First-principles data

Q: What does r2SCAN+rVV10 give for C8H8N4O2S in Cc, No. 9?
A: The electron density-of-states effective mass is 9.0 m₀, the Nc at room temperature is 6.8e+20 cm^-3, the gap to the next-higher conduction band is 0.00 eV, the effective mass of holes is 2.6 m₀, the hole DOS effective mass is 9.1 m₀ and the Nv at room temperature is 6.9e+20 cm^-3.